Within ωB97M-V//ωB97X-D3(BJ), gaseous CF3CCHC(O)CF3 (remark: not checked against measurements) is found to have an adiabatic ionization energy (the cation is rearranged) of 8.35 eV.

gaseous GeF4(OH2) (name: aquatetrafluorogermanium) was studied in r2SCAN-D4//ωB97X-D3(BJ) (remark: not checked against measurements; DFT may falsely share the charge between the ion's pieces), where its adiabatic ionization energy (the cation is in loosely held pieces) equals 11.76 eV.

Within CCSD(T)//ωB97X-D3(BJ), gaseous Si(O)HBr (name: bromohydridooxosilicon) (remark: the ion is at best metastable) is found to have an adiabatic ionization energy of 10.59 eV.

Within CCSD(T)//ωB97X-D3(BJ), gaseous TiFCl3 (name: trichlorofluorotitanium) (remark: not checked against measurements) is found to have an adiabatic ionization energy of 11.55 eV and a vertical electron affinity of 2.00 eV.

Within r2SCAN-D4//ωB97X-D3(BJ), gaseous ZrFCl2 (name: dichlorofluorozirconium) (remark: not checked against measurements) is found to have an adiabatic ionization energy of 7.82 eV and a vertical electron affinity of 0.98 eV.

gaseous SbH(NCO) (name: hydrido(isocyanato)antimony) was studied in ωB97M-V//ωB97X-D3(BJ) (remark: not checked against measurements), where its adiabatic ionization energy equals 8.27 eV.

Within B2GP-PLYP-D3(BJ)//ωB97X-D3(BJ), gaseous Ta(NtBu) (name: (tert-butylimido)tantalum) (remark: not checked against measurements; a ground state's spin is unsure) is found to have an adiabatic ionization energy of 6.77 eV.

Within B2GP-PLYP-D3(BJ)//ωB97X-D3(BJ), gaseous TiH4 (name: titanium tetrahydride) (remark: not checked against measurements; an electronic state is unsure) is found to have an adiabatic ionization energy (the cation is rearranged) of 7.34 eV.

gaseous SiF3O (name: trifluorosiloxy radical) was studied in CCSD(T)//ωB97X-D3(BJ), where its adiabatic ionization energy equals 12.63 eV.

Within r2SCAN-D4//ωB97X-D3(BJ), gaseous SiH2ClBr (name: bromochlorosilane) is found to have an adiabatic ionization energy of 10.52 eV.

gaseous TiF2 (name: titanium difluoride) was studied in ωB97M-V//ωB97X-D3(BJ) (remark: not checked against measurements), where its adiabatic ionization energy equals 7.85 eV, its vertical electron affinity equals 0.98 eV, its adiabatic electron affinity equals 1.07 eV and its anion vertical detachment energy equals 1.15 eV.

Within r2SCAN-D4//ωB97X-D3(BJ), gaseous ScCl (name: scandium monochloride) (remark: not checked against measurements; a ground state's spin is unsure) is found to have an adiabatic ionization energy of 6.50 eV, a vertical electron affinity of 0.94 eV and an adiabatic electron affinity of 1.02 eV.